First-principles data

Crystal	Space group	Theory	Result
Ru3 Si2 Th1	P6/mmm	r2SCAN	Th 6d partial density of states at the Fermi level per eV per Th atom 0.29; Th 5f partial density of states at the Fermi level per eV per Th atom 0.15; Ru 4d partial density of states at the Fermi level per eV per Ru atom 0.69; Si 3p partial density of states at the Fermi level per eV per Si atom 0.17
Al1 Cu1	P-6m2	r2SCAN	Cu 3d partial density of states at the Fermi level per eV per Cu atom 0.071; Al 3p partial density of states at the Fermi level per eV per Al atom 0.18
Hf1 Ir1 Rh1 Zr1	F-43m	r2SCAN	Hf 5d partial density of states at the Fermi level per eV per Hf atom 0.67; Zr 4d partial density of states at the Fermi level per eV per Zr atom 0.83; Rh 4d partial density of states at the Fermi level per eV per Rh atom 0.79; Ir 5d partial density of states at the Fermi level per eV per Ir atom 0.59
Y2ScSi2	P4/mbm	r2SCAN	Y 4d partial density of states at the Fermi level per eV per Y atom 0.58; Sc 3d partial density of states at the Fermi level per eV per Sc atom 0.93; Si 3p partial density of states at the Fermi level per eV per Si atom 0.16
Zr3FeZn	Fmmm	r2SCAN	Zr 4d partial density of states at the Fermi level per eV per Zr atom 0.90; Fe 3d partial density of states at the Fermi level per eV per Fe atom 0.72; Zn 3d partial density of states at the Fermi level per eV per Zn atom 0.015
Ca2Ni3Al9	C2/c	r2SCAN	Ca 3d partial density of states at the Fermi level per eV per Ca atom 0.28; Ni 3d partial density of states at the Fermi level per eV per Ni atom 0.14; Al 3p partial density of states at the Fermi level per eV per Al atom 0.14
Sc12Cu6Sn	Im-3	r2SCAN	Sc 3d partial density of states at the Fermi level per eV per Sc atom 1.04; Cu 3d partial density of states at the Fermi level per eV per Cu atom 0.13; Sn 5s partial density of states at the Fermi level per eV per Sn atom 0.012; Sn 5p partial density of states at the Fermi level per eV per Sn atom 0.15
Cu2 Eu1 Sn2	C2/m	r2SCAN	Eu 5d partial density of states at the Fermi level per eV per Eu atom 0.45; Eu 4f partial density of states at the Fermi level per eV per Eu atom 1.13; Cu 3d partial density of states at the Fermi level per eV per Cu atom 0.11; Sn 5s partial density of states at the Fermi level per eV per Sn atom 0.044; Sn 5p partial density of states at the Fermi level per eV per Sn atom 0.45